Simulation summary

[LDA] AgAlS2O8 (C2/m): average electron effective mass = 0.76 m_0
[PBEsol] Ba7SrPb2Te10 (Amm2): average electron effective mass = 0.19 m_0
[AK13] NaLiH6Si4O12 (Cc): average electron effective mass = 0.68 m_0
[r2SCAN] SrPbSe2 (R-3m): average electron effective mass = 0.24 m_0
[HLE16] Hg₂In₃Li₃S₂Se₆ (P1): average electron effective mass = 0.31 m_0
[rVV10] InS₃Sc (Cmc2₁) (remark: doubtful): average electron effective mass = 1.35 m_0
[OFR2] AgBGeO4 (I-4): average electron effective mass = 0.38 m_0
[r2SCAN] ordered K₀.₅Na₀.₂₅Li₀.₂₅AgI₂ (P222): average electron effective mass = 0.50 m_0
[AM05] SrCaZnN2 (I4mm): average electron effective mass = 0.35 m_0
[LMBJ] CaGa₂O₇P₂ (R32): average electron effective mass = 2.90 m_0
[r2SCAN] Ba4SeTe3 (Cmmm) (remark: doubtful): average electron effective mass = 0.39 m_0
[PBEsol] CrIn₂O₆Sc (R3): average electron effective mass = 0.38 m_0
[r2SCAN] ordered Mg₀.₅Hg₀.₂₅Zn₀.₂₅Te (P3m1): average electron effective mass = 0.10 m_0
[HSE06] AlCdCuHgSe₄ (I4̄): average electron effective mass = 0.11 m_0
[PBEsol] ordered CdS₀.₅Te₀.₂₅Se₀.₂₅ (I4̄): average electron effective mass = 0.07 m_0
[revTPSS] PoHgSe2 (C2/m), sheet, 2 layers (remark: doubtful): average electron effective mass = 0.38 m_0